## (001)Si/SiO2 structure (model no. 3), Si dangling bond (backed by three Si) with added F (charge 0; 0.1 Å into the Si from the interface; nearest its centre are F at 0.8 Å, Si at 0.8 Å and Si at 2.7 Å) in a stack
PBEsol on HSE06 geometries results
remark: atoms' shifts narrowly missed their lab check; one small model of the interface
Si 2p ΔBE due to the defect (initial state, single atom, r = 3.4 Å from the defect centre): -0.08 eV
change in O 1s binding energy on introducing the defect (initial-state model, single atom, lower in value of 2 kinds of site 3.6 Å from the defect centre): -0.12 eV
defect-induced initial-state O 1s binding-energy shift for one atom 3.6 Å from the defect center (higher-valued of 2 site types at that distance): -0.06 eV
mean defect-induced chemical shift of the oxygen 1s binding energy (initial state, 2 atoms at 3.9 Å from the defect centre): -0.03 eV
Si 2p ΔBE due to the defect (initial state, single atom, r = 4.0 Å from the defect centre): -0.09 eV
Si 2p ΔBE due to the defect (initial state, single atom, r = 4.1 Å from the defect centre): 0.03 eV